Calculated properties

formula  symmetry  system  functional  result
Fe₅Ge (iron germanide)  P3̄m1, No. 164  (112̄0) surface plane, 8.0 Å film  r2SCAN meta-GGA  electronic density of states near the Fermi level (within about 0.2 eV) 0.552 states/eV per atom; spin polarization around the Fermi energy -39.36 %; largest local spin magnetic moment μ_spin 2.970 Bohr magnetons
GaAl₂C (gallium aluminum carbide)  P6₃/mmc, No. 194  (101̄0) surface plane, 5.3 Å film  r2SCAN meta-GGA  electronic density of states near the Fermi level (within about 0.2 eV) 0.327 states/eV per atom
Y₃CoTe (yttrium cobalt telluride)  P2₁/m, No. 11  (010) surface plane, 5.8 Å film  vdW-DF-cx  electronic density of states near the Fermi level (within about 0.2 eV) 0.971 states/eV per atom
MgAgZn₂ intermetallic  I4̄m2, No. 119  -  HSE06 hybrid DFT  electronic density of states near the Fermi level (within about 0.2 eV) 0.202 states/eV per atom; mean magnitude of the group velocity on the Fermi surface 12.75 10⁵ m/s